Simulation summary

1. low-cristobalite SiO<sub>2</sub>(101) (single-silanol coverage: 4.9 nm⁻²), band of the bend of OH bonded to Si (mixed with the Si-O stretch of OH bonded to Si; the 4th highest in wavenumber of 4 such; one mode per cell) at the reacting site after the step O-Ru(C5H5)* + HCOOH → O-Ru(O2CH)* + CpH (earlier: RuCp2 binds at O-H and loses Cp as CpH), simulation cell of 1.6 nm²: rev-vdW-DF2 (remark: not checked against measurements; the product may have lower forms) infrared intensity I<sub>⊥</sub> (per cell, field perpendicular to the surface plane) 36 km/mol